DFT results

orthorhombic Mg2Cd2ZnTe5 (Imm2) by PET-MAD-S 1.6 (machine-learned potential) (remark: without LO-TO splitting) => highest Γ-point phonon frequency 294 1/cm